W<sub>2</sub>TiVO<sub>8</sub> (Pmmm), -3% biaxial strain parallel to (001)
functional: PW91
remark: doubtful
density of states within about 0.4 eV of the Fermi level: 0.547 states/eV per atom

CoZn2Te3 (Imm2), on the lattice of MnZn2Te3
functional: GGA-PBE
net magnetic moment: 0.5 μB/atom